Simulation summary

Within PBEsol on rescaled r2SCAN geometries, a freestanding NW (wire axis ∥ [110], D = 1.2 nm) of RuAl (Pm-3m) (36 atoms/cell, cell formula Al18Ru18, 300 K, I ∥ wire axis) (remark: not checked against measurements; functionals differ widely on its moments) is found to have a ballistic conductance of 6.17 G₀, a ballistic conductance per cross-sectional area of 0.424 ×10¹⁵ S/m², a ratio to the bulk's ballistic conductance per area of 0.310, a ratio to the bulk's conductivity (at the same constant relaxation time) of 0.0901 and a share of the ballistic conductance in the majority spin channel of 50 %. Within rev-vdW-DF2, the reaction Al(N(CH3)2)2F* → Al(N(CH3)2)F* + N(CH3)2* on Al-terminated γ-TiAl(110) (remark: this method puts whole depositions too far uphill) is found to have a reaction energy (each species adsorbed separately) of 0.31 eV. An I atom (bonded to Si of the surface) of reacted SiH2I2 (split into ClH2ISi (with Cl from the slab, with no bond to the surface) and I (on Si)) on Si(100)-(2×1):Cl with Cl–Si–Si–Cl dimers (adsorbed at an areal density of 0.85/nm²) was studied in r2SCAN+rVV10 (remark: other products may be lower), where its bond length I-Si (to the surface) equals 2.45 Å and its height above the adsorbate-free surface's top heavy atom equals 0.4 Å. (cyclopentadienyl)tris(dimethylamido)hafnium adsorbed on a full inhibitor layer of butyl(dimethylamino)dimethylsilane (bound by SiMe2(nBu)(NMe2) + H* → SiC6H15* + C2H7N; 2.1 per nm²) on amorphous SiO2 with 4.1×10¹⁴ OH/cm² (1.45 nm² supercell) was studied in transition-state theory on ωB97M-V//r2SCAN+rVV10 (remark: not checked against measurements; one patch of a glass that a learned potential made; the slab has a lower form; with estimated vibrations), where its Arrhenius activation energy of molecular desorption (250 °C) equals 0.81 eV, its log10 of the rate constant of molecular desorption in s⁻¹ (150 °C) equals 9.5, its log10 of the rate constant of molecular desorption in s⁻¹ (250 °C) equals 11.3 and its log10 of the rate constant of molecular desorption in s⁻¹ (350 °C) equals 12.6. Within RPBE//r2SCAN+rVV10, the reaction SiMe3(NEt2) → C7H18NSi* + H* (by C-H scission; SiMe3(NEt2) = (diethylamino)trimethylsilane) on bare W(110) (1.13 nm² cell) (remark: r2SCAN+rVV10 missed its lab check on barriers) is found to have an activation barrier (from the adsorbed state) of 0.68 eV and a transition-state energy (relative to the separated reactants) of 1.70 eV. Within ωB97M-V//ωB97X-D3(BJ), the gas-phase dissociative ionization e⁻ + GaMe2(CF3) → GaMe2⁺ + CF3 + 2 e⁻ (remark: not checked against measurements) is found to have a thermochemical threshold energy at 0 K of 9.24 eV. Within RPBE ΔSCF on r2SCAN+rVV10 geometries, a C atom (in C3H9Si; bonded to 3 H and Si; C-Si 1.89 Å; one of 2 alike) of reacted SiMe3(NHSiMe3) (split into C3H10NSi (on Ta) and C3H9Si (on Ta)) on bare cubic TaN(100), distorted (coverage 0.65 per nm²) (remark: its lab check passed, but had no case like this; the thin slab distorts; the surface is metastable, as it has a lower form; the slab is probably too thin, so it may be 0.4 eV off; other products may be lower) is found to have a core-level C 1s binding energy (from the Fermi level, calibrated to one measured line) of 284.43 eV. a free-standing (001) film of 6 cation layers cut from monoclinic (P21/c) HfO2 (with 2 HCl taken up on each face per 26 Å² cell) was studied in one-shot HSE06 on r2SCAN+rVV10 orbitals and geometries (remark: not checked against measurements), where its surface energy (mean of both faces, relative to the crystal and free HCl at 0 K) equals 0.0 J/m2, its energy relative to the bulk monoclinic (P21/c) phase and free HCl at 0 K equals -5.6 meV per cation and its energy change from the bare film (per HCl taken up, negative if favorable) equals -1.347 eV. A Zn atom (neighbours O at 1.93, 1.93, 1.96 and 2.12 Å; nearest metal Zn at 2.94 Å; 3.39 Å from the defect) at an O vacancy (charge +2; the missing O was bonded to 2 In and 1 Zn; nearest metals Zn at 2.0 Å, In at 2.1 Å, In at 2.3 Å, Zn at 2.7 Å and Zn at 3.1 Å) in amorphous form of InGaZnO4 was studied in HSE06 on r2SCAN geometries (remark: such values missed their lab check; a learned potential made the glass; the sign means little, as η is near 1), where its quadrupole coupling C_Q of ⁶⁷Zn equals 19.9 MHz and its field-gradient asymmetry η equals 0.95. A S-for-O substitution in cubic In2O3 (M_tot = 0 μ_B at q = +6, M_tot = 1 μ_B at q = +5) was studied in r2SCAN (remark: it has rearranged away from the named sites; the same atoms are lower as another defect; one charge is never the lowest (negative U); an unsure charge correction; this method missed its lab check), where its transition level above valence band (+6/+5) equals 0.45 eV and its transition level below conduction band (+6/+5) equals 1.22 eV. An inhibitor layer of imidazole (bound by imidazole → imidazole*) on amorphous Al2O3 with 7.2 OH per nm² (1.11 nm² cell) was studied in r2SCAN+rVV10 (remark: this method missed its lab check on layers' densities and losses; one more molecule would fit; one patch of a glass that a learned potential made; the slab has a lower form), where its reaction energy per added molecule (from 0.9 to 1.8 per nm²) equals -1.07 eV and its reaction energy per added molecule (from 1.8 to 2.7 per nm²) equals -0.68 eV. the gas-phase reaction RuCp2 + Si(NH2)4 → Ru(NH2)Cp + Si(NH2)3(cyclo[CHCHCHCHCH]) (second reactant: a molecular model of an amino group; surface modeled: silicon nitride) was studied in transition-state theory with Eckart tunneling on PBE0-D3(BJ)//ωB97X-D3(BJ) (remark: not checked against measurements; another of the model's groups binds in the highest saddle, which may lie too low), where its log10 of the rate constant in cm³ molecule⁻¹ s⁻¹ (100 °C, high-pressure limit) equals -53.4, its log10 of the rate constant in cm³ molecule⁻¹ s⁻¹ (200 °C, high-pressure limit) equals -44.6, its log10 of the rate constant in cm³ molecule⁻¹ s⁻¹ (300 °C, high-pressure limit) equals -39.3 and its log10 of the rate constant in cm³ molecule⁻¹ s⁻¹ (400 °C, high-pressure limit) equals -35.5. Within rev-vdW-DF2, RhSi(102) (Pnma) (outer planes as cut: Si/Rh/Rh/Si at depths of 0.0/0.6/1.1/1.7 Å, axes: 5.6 × 3.1 × 6.4 Å) (remark: not checked against measurements) is found to have a surface energy of 2.6 J/m2. Within r2SCAN-D4//ωB97X-D3(BJ), the gas-phase dissociative ionization e⁻ + SiMe3Br → SiMe2Br⁺ + CH3 + 2 e⁻ (remark: not checked against measurements) is found to have a thermochemical threshold energy at 0 K of 10.37 eV. Within ωB97X-D3(BJ), the reaction of AlF3 with H2O2 to form Al(OOH)F2 and HF in the gas phase is found to have a Al-F distance (reacting bond in the first reactant) of 1.64 Å, a Al-F Mayer bond order (reacting bond in the first reactant) of 1.15, a Hirshfeld charge on the Al in the first reactant of 0.86 e, a H-O distance (reacting bond in the second reactant) of 0.97 Å and a H-O Mayer bond order (reacting bond in the second reactant) of 0.98. Within HSE06 on r2SCAN geometries, an O atom (bonded to 2 In, 1 Ga and 1 Zn; 2.58 Å from the defect) at interstitial H (charge -1; as H on metal; nearest metals In at 1.8 Å, In at 2.5 Å, In at 2.9 Å, Zn at 3.3 Å and Zn at 3.5 Å) in amorphous InGaZnO_x (In/Ga/Zn molar ratio 4/1/1) (remark: such values missed their lab check; a learned potential made the glass; usually not the lowest form at this charge; includes a lasting rearrangement of the glass) is found to have a quadrupole coupling C_Q of ¹⁷O of -2.49 MHz. Within r2SCAN+rVV10, polar orthorhombic (Pca21) Hf0.5Zr0.5O2 with Sc on 6.25% of the cation sites and compensating vacancies on 1.56% of the O sites (coherently strained (001) film, 0% biaxial, disorder represented by one Hf15Zr15Sc2O63 quasirandom cell, single ferroelectric domain, 1-axis long, 3-axis parallel to the fluorite-referenced polarization) (remark: not checked against measurements) is found to have an elastic constant C11 of 380 GPa, an elastic constant C22 of 394 GPa, an elastic constant C33 of 392 GPa, an elastic constant C23 of 131 GPa, an elastic constant C13 of 116 GPa and an elastic constant C12 of 151 GPa. Within r2SCAN on r2SCAN+rVV10 geometries, a slab model of the orthorhombic Pca21 Hf0.5Zr0.5O2 (111) surface (free-standing, 3 cation layers) (c as the polar axis, Hf layers alternating with Zr layers, 45 Å² surface cell with 4 H2O added to each side and 1 H⁺ removed from the positive side and placed on the negative side) (remark: not checked against measurements) is found to have a surface energy (mean of both faces, relative to the crystal and free H2O at 0 K) of -0.3 J/m2, an energy relative to the bulk monoclinic (P21/c) phase and free H2O at 0 K of -98.3 meV per cation, an energy of the crystal that it was cut from relative to the bulk monoclinic (P21/c) phase of 54.6 meV per cation and an energy change from the bare film (per cell, taking up H2O, negative if favorable) of -9.504 eV. the surface reaction CH3C(C)OH(ads) + O(ads) → CH3C(C)O(ads) + OH(ads) on Ru(0001) was studied in r2SCAN+rVV10//rev-vdW-DF2 (remark: not checked against measurements), where its reaction energy (each species adsorbed separately) equals 0.52 eV. the formation of AlH3* and N(CH3)3* from AlH3(N(CH3)3)* on the Al3Ta(110) surface terminated by Al atoms was studied in rev-vdW-DF2, where its Al-N distance in the transition state (breaking bond) equals 2.75 Å, its magnitude of the transition state's imaginary frequency (rigid slab) equals 51 cm-1, its net Bader charge on the adsorbate in the transition state equals -0.71 e and its zero-point correction to the forward barrier equals -0.05 eV. Within harmonic transition-state theory on r2SCAN+rVV10//rev-vdW-DF2, the elementary step OH* + * → H* + O* on Mo(110) with 8.0 O/nm² pre-adsorbed (surface cell area 1.12 nm²) (remark: the same calculation in rev-vdW-DF2 missed its lab check on clean surfaces' barriers; the layer rearranges into a higher form than its reference, and a lower one may exist) is found to have a log10 of the forward rate constant in s⁻¹ (200 °C) of 1.5, a log10 of the forward rate constant in s⁻¹ (300 °C) of 3.5, a log10 of the forward rate constant in s⁻¹ (400 °C) of 5.0 and a log10 of the backward rate constant in s⁻¹ (300 °C, per site at unit coverages) of -2.8. the gas-phase dissociative ionization e⁻ + ZnCl2(thf) → ZnCl(thf) + Cl⁺ + 2 e⁻ (thf: tetrahydrofuran) was studied in PBE0-D3(BJ)//ωB97X-D3(BJ) (remark: not checked against measurements), where its thermochemical threshold energy at 0 K equals 17.56 eV. an adlayer of SiH on Sc/Si-terminated ScSi(010) (axes c < a < b) (1.16 nm² cell) was studied in rev-vdW-DF2 (remark: not checked against measurements), where its mean formation energy per adsorbate (0.9 per nm², against SiH4(g) and H2(g)) equals -0.84 eV, its mean formation energy per adsorbate (3.4 per nm², against SiH4(g) and H2(g)) equals -0.64 eV, its mean formation energy per adsorbate (4.3 per nm², against SiH4(g) and H2(g)) equals -0.51 eV, its mean formation energy per adsorbate (6.9 per nm², against SiH4(g) and H2(g)) equals -0.37 eV, its mean formation energy per adsorbate (8.6 per nm², against SiH4(g) and H2(g)) equals -0.34 eV and its mean formation energy per adsorbate (10.3 per nm², against SiH4(g) and H2(g)) equals -0.29 eV. Within RPBE on r2SCAN+rVV10 geometries, a short-circuited Mo(110)/Hf0.5Zr0.5O2(001)/Mo(110) capacitor with a polar Pca2_1 film (abrupt-interface single-domain slab with 8 cation planes, ordered cation arrangement, +1% equibiaxial strain, film lattice imposed in plane on bcc Mo, zero of polarization at cubic fluorite) (remark: the same calculation in r2SCAN+rVV10 missed its lab check; includes any change in the interface's bonding) is found to have a change in the electron barrier on polarization switching (pointing away from the electrode minus toward it) of 0.35 eV. polar orthorhombic (Pca21) ZrO2 with Ba on 3.12% of the cation sites and compensating vacancies on 1.56% of the O sites (relaxed lattice parameters and positions (zero stress), one Zr31BaO63 SQS, no configurational averaging) was studied in HSE06 (remark: not checked against measurements), where its lattice constant a equals 5.289 Å, its lattice constant b equals 5.062 Å and its lattice constant c equals 5.111 Å. Within r2SCAN+rVV10 + transition-state theory with a kT/h prefactor, a regular As-As bond near the interface of Al2O3 on As-terminated GaAs(001) (1.0 Å into the GaAs from interface 1, the upper As-terminated (001) face of GaAs against Al2O3, total charge 0, reaction: As-As + H2 → As-H + H-As) (remark: one path at one site in one model; not checked against measurements) is found to have a log10 of the zero-point-corrected forward rate per second (at 125 °C) of -3.9, a log10 of the zero-point-corrected forward rate per second (at 400 °C) of 3.2, a log10 of the zero-point-corrected reverse rate per second (at 125 °C) of 1.8 and a log10 of the zero-point-corrected reverse rate per second (at 400 °C) of 6.6. Within r2SCAN, an O dangling bond (backed by one Ge) near the interface of GeO2 on Ge(001) (5.0 Å into the amorphous GeO2 from interface 2, total charge 0, reaction: O-H → bare O + H on a nearby anion) (remark: one path at one site in one model; only H's modes are counted; not checked against measurements) is found to have a zero-point correction to the forward barrier (with hydrogen) of -0.114 eV, a zero-point correction to the forward barrier (with deuterium) of -0.081 eV, a zero-point correction to the reverse barrier (with hydrogen) of -0.129 eV, a zero-point correction to the reverse barrier (with deuterium) of -0.091 eV, a zero-point correction to the reaction energy (with hydrogen) of 0.015 eV and a zero-point correction to the reaction energy (with deuterium) of 0.011 eV. an extra Al atom adsorbed on the terminating Al/Zr layer of CrB-type ZrAl(001) (bulk-terminated surface) was studied in RPBE (remark: not checked against measurements; uses lower magnetic states in which it wasn't relaxed; this ideal face wouldn't be stable in equilibrium), where its effective formation energy (against the bulk, stoichiometric crystal at 300 °C) equals -0.20 eV. Within CCSD(T)//ωB97X-D3(BJ), the exchange reaction TiF4(g) + AlCl3(g) → TiClF3(g) + AlCl2F(g) (remark: not checked against measurements) is found to have a reaction enthalpy at 298 K of -3.0 kJ/mol. Within RPBE on r2SCAN geometries, an added Si atom in a-TiSi (atom relaxed after insertion at the largest voids, unweighted mean over sites) (remark: not checked against measurements; a learned potential made the glass) is found to have a solution energy (against bulk Si) of 0.33 eV. Si-terminated TiSi(210) (lattice constants b < c < a) with adsorbed SiH2 was studied in rev-vdW-DF2 (remark: this method missed its lab check), where its formation energy (against SiH4(g) and H2(g)) equals -0.64 eV. polar orthorhombic (Pca21) Hf0.5Zr0.5O2 with Ca on 6.25% of the cation sites and compensating vacancies on 3.12% of the O sites ((111) film at +2% biaxial strain, one quasi-random Hf15Zr15Ca2O62 cell, single domain, axis 1 the long one and 3 along the polarization as counted from fluorite) was studied in r2SCAN (remark: not checked against measurements), where its piezoelectric constant e33 equals -0.85 C/m², its piezoelectric constant e31 equals -1.80 C/m², its piezoelectric constant e32 equals -1.77 C/m², its piezoelectric constant e15 equals -0.23 C/m² and its piezoelectric constant e24 equals 0.72 C/m².